According to DFT-r2SCAN, monoclinic Zn2RuY8 [#12] has a compression modulus of 55 GPa.
At the DFT-r2SCAN level, orthorhombic BiIn3Mg4 [#51] shows an interband ε2 at 0.5 eV of 171, an interband ε2 at 0.75 eV of 84, an interband ε2 at 1 eV of 54, an interband ε2 at 1.25 eV of 33, an interband ε2 at 1.5 eV of 26 and an interband ε2 at 2 eV of 20.
At the r²SCAN+rVV10 level, monoclinic La4GeTeSe2 [#10] shows a λ_dip (reflectance) of 400 nm and a reflectance at the local minimum of the reflection spectrum of 25 %.
According to DFT-r2SCAN, orthorhombic Fe5DyP3 [#62] has a DOS at EF of 0.46 per eV per atom.
At the r²SCAN+rVV10 level, orthorhombic BaSCl [#71] shows an enthalpy of formation of -2.33 eV/atom.
According to DFT-HSE06, AcMn3Cr4O12 [Im-3] has a maximum absolute site-projected moment within Mn spheres of 3.38 μB and a maximum absolute site-projected moment within Cr spheres of 2.42 μB.
According to DFT-r2SCAN, orthorhombic Zn6Fe6Hf [#71] has a calculated fundamental gap including spin–orbit effects of 0.00 eV.
At the r²SCAN+U level, triclinic TiNa3P3O9N [#1] shows a 3d-projected electron count per Ti site in the occupied bands of 2.1, a normalized first moment of the occupied Ti 3d projected density of states about the VBM of -3.49 eV, a 3p-projected electron count per P site in the occupied bands of 1.2, a normalized first moment of the occupied P 3p projected density of states about the VBM of -7.64 eV, a 2p-projected electron count per O site in the occupied bands of 5.1 and a normalized first moment of the occupied O 2p projected density of states about the VBM of -5.11 eV.